Calculated properties

Compound; Case; Functional; Remark; Result
gaseous CoFCl2; name: dichlorofluorocobalt; G0W0@ωB97X-D3(BJ)//ωB97X-D3(BJ); not checked against measurements; "binding energy of occupied level 25 counted down from the HOMO, degenerate levels counted once 35.6 eV; binding energy of occupied level 26 counted down from the HOMO, degenerate levels counted once 36.5 eV"
gaseous MoCl5(thf); name: pentachloro(tetrahydrofuran)molybdenum; G0W0@ωB97X-D3(BJ)//ωB97X-D3(BJ); not checked against measurements; "binding energy of occupied level 25 counted down from the HOMO, degenerate levels counted once 16.1 eV; binding energy of occupied level 26 counted down from the HOMO, degenerate levels counted once 18.1 eV; binding energy of occupied level 27 counted down from the HOMO, degenerate levels counted once 18.2 eV; binding energy of occupied level 28 counted down from the HOMO, degenerate levels counted once 20.8 eV; binding energy of occupied level 29 counted down from the HOMO, degenerate levels counted once 20.8 eV; binding energy of occupied level 30 counted down from the HOMO, degenerate levels counted once 24.2 eV"
gaseous Ru(CO)3(py); name: tricarbonyl(pyridine)ruthenium; G0W0@ωB97X-D3(BJ)//ωB97X-D3(BJ); not checked against measurements; binding energy of occupied level 25 counted down from the HOMO, degenerate levels counted once 33.6 eV
gaseous Cr(acac)2; name: bis(acetylacetonato)chromium; G0W0@ωB97X-D3(BJ)//ωB97X-D3(BJ); not checked against measurements; "binding energy of occupied level 25 counted down from the HOMO, degenerate levels counted once 16.3 eV; binding energy of occupied level 26 counted down from the HOMO, degenerate levels counted once 17.1 eV; binding energy of occupied level 27 counted down from the HOMO, degenerate levels counted once 17.9 eV; binding energy of occupied level 28 counted down from the HOMO, degenerate levels counted once 19.1 eV; binding energy of occupied level 29 counted down from the HOMO, degenerate levels counted once 22.5 eV; binding energy of occupied level 30 counted down from the HOMO, degenerate levels counted once 23.8 eV"
gaseous CuF(dmap); name: (1-dimethylamino-2-propoxo)fluorocopper; G0W0@ωB97X-D3(BJ)//ωB97X-D3(BJ); not checked against measurements; "binding energy of occupied level 25 counted down from the HOMO, degenerate levels counted once 14.6 eV; binding energy of occupied level 26 counted down from the HOMO, degenerate levels counted once 14.6 eV; binding energy of occupied level 27 counted down from the HOMO, degenerate levels counted once 15.0 eV; binding energy of occupied level 28 counted down from the HOMO, degenerate levels counted once 15.0 eV; binding energy of occupied level 29 counted down from the HOMO, degenerate levels counted once 15.1 eV; binding energy of occupied level 30 counted down from the HOMO, degenerate levels counted once 15.3 eV"
gaseous NiCl2(NMe3); name: dichloro(trimethylamine)nickel; G0W0@ωB97X-D3(BJ)//ωB97X-D3(BJ); not checked against measurements; "binding energy of occupied level 25 counted down from the HOMO, degenerate levels counted once 15.2 eV; binding energy of occupied level 26 counted down from the HOMO, degenerate levels counted once 17.2 eV; binding energy of occupied level 27 counted down from the HOMO, degenerate levels counted once 17.7 eV; binding energy of occupied level 28 counted down from the HOMO, degenerate levels counted once 17.8 eV; binding energy of occupied level 29 counted down from the HOMO, degenerate levels counted once 21.1 eV; binding energy of occupied level 30 counted down from the HOMO, degenerate levels counted once 23.7 eV"
gaseous Ni(O2CH)2; name: bis(formato)nickel; G0W0@ωB97X-D3(BJ)//ωB97X-D3(BJ); "not checked against measurements; a ground state's spin is unsure"; "binding energy of occupied level 25 counted down from the HOMO, degenerate levels counted once 30.9 eV; binding energy of occupied level 26 counted down from the HOMO, degenerate levels counted once 34.0 eV"